Q: What does r²SCAN give for an O atom (bonded to 2 In, 1 Ga and 1 Zn; 3.06 Å from the defect) at interstitial H (charge +1; as a hydroxyl; nearest metals Zn at 2.4 Å, In at 2.6 Å, In at 2.7 Å, In at 2.8 Å and In at 2.8 Å) in a-InGaZnO4 cooled at a rate of 3 × 10¹² K/s (remark: not checked against measurements; a learned potential made the glass; without the cell's charged background, about 0.2 eV higher per unit of positive charge; with the core hole its sign may differ)?
A: The initial-state O 1s binding-energy shift (relative to its element's mean in the defect-free film) is 0.16 eV and the initial-state O 1s binding-energy shift (relative to the same atom without the defect) is 0.07 eV.

Task: estimate the r²SCAN result for an O atom (bonded to 1 In, 1 Ga and 2 Zn; 3.25 Å from the defect) at an O vacancy (charge +2; the missing O was bonded to 1 Ga and 2 Zn; nearest metals Zn at 2.4 Å, Zn at 2.5 Å, Ga at 3.0 Å, Zn at 3.6 Å and Zn at 3.6 Å) in amorphous In-Ga-Zn oxide (In:Ga:Zn = 1:1:2) (remark: not checked against measurements; a learned potential made the glass; without the cell's charged background, about 0.2 eV higher per unit of positive charge; with the core hole its sign may differ).
Answer: initial-state O 1s binding-energy shift (relative to its element's mean in the defect-free film) 0.23 eV and initial-state O 1s binding-energy shift (relative to the same atom without the defect) 0.03 eV

Q: What does r²SCAN give for an O atom (bonded to 3 In; 3.51 Å from the defect) at interstitial H (charge -1; as a hydroxyl; nearest metals In at 2.7 Å, In at 2.8 Å, In at 2.8 Å, Ga at 2.9 Å and Zn at 3.3 Å) in amorphous In-Ga-Zn-O (In:Ga:Zn = 3:1:2) (remark: not checked against measurements; a learned potential made the glass; it may ionize in a larger cell; metals trap two of the electrons, and in HSE06 such forms are almost never as stable as charge +1; without the cell's charged background, about 0.2 eV higher per unit of positive charge; with the core hole its sign may differ)?
A: The initial-state O 1s binding-energy shift (relative to its element's mean in the defect-free film) is -0.02 eV and the initial-state O 1s binding-energy shift (relative to the same atom without the defect) is -0.27 eV.

Q: What does r²SCAN give for an O atom (bonded to 2 In and 2 Zn; 3.01 Å from the defect) at an O vacancy holding one H (charge +1; as H on metal; the missing O was bonded to 2 In and 2 Zn; nearest metals Zn at 1.8 Å, In at 2.2 Å, In at 2.4 Å, Zn at 2.6 Å and Zn at 3.0 Å) in amorphous In-Zn oxide (In:Zn = 1:3) (remark: not checked against measurements; a learned potential made the glass; without the cell's charged background, about 0.2 eV higher per unit of positive charge; with the core hole its sign may differ)?
A: The initial-state O 1s binding-energy shift (relative to its element's mean in the defect-free film) is 0.10 eV and the initial-state O 1s binding-energy shift (relative to the same atom without the defect) is -0.04 eV.